First-principles data

Crystal & Space group & Method & Net moment [μB per atom] \\
\hline
strontium metaborate (SrB₂O₄) & Pbcn & r²SCAN+rVV10 & 0.00 \\
Ta₂CuC & R-3m & DFT (r2SCAN) & 0.00 \\
ordered Ag₄Br₀.₅Cl₀.₅ & Amm2 & DFT (r2SCAN) & 0.00 \\
Co₄SiO₈ & F-43m & r²SCAN+U & 0.00 \\